Simulation summary

bcc Mo Σ5 (001) twist grain boundary containing Ga, solute concentration at the boundary of 1 atom/0.99 nm²
functional: r²SCAN
remark: this method missed its lab check
segregation energy from a substitutional site in bulk Mo (negative if bound) (most stable site): -0.61 eV

Mn at the Mo/TaN coincidence phase boundary, (110) plane of Mo against the N-terminated (0001) plane of WC-type TaN, one solute atom per 1.05 nm², with TaN strained 1.4% and -0.7% to fit a 15:14 surface-cell match at 0.4° rotation
functional: RPBE
remark: not checked against measurements; an idealized interface, with no sites tried inside the TaN
segregation energy from a substitutional site in bulk Mo (negative if bound) (most stable site): -0.19 eV

Zr at the Mo(110)/TiN(001) coincidence interface, one solute atom per 0.84 nm², with TiN strained -1.9% and -4.1% to fit a 12:10 surface-cell match at 26.2° rotation
functional: RPBE
remark: not checked against measurements; an idealized interface, with no sites tried inside the TiN
segregation energy from a substitutional site in bulk Mo (negative if bound) (most stable site): -0.77 eV

Hf at the coincidence interface of Mo(110) with O-terminated α-quartz SiO2(0001), one solute atom per 1.19 nm², matched at 17:6 surface cells, rotated by 4.7°, SiO2 strained by -0.9% and -4.3%
functional: RPBE
remark: not checked against measurements; an idealized interface, with no sites tried inside the SiO2; the partner has distorted
segregation energy from a substitutional site in bulk Mo (negative if bound) (most stable site): -1.49 eV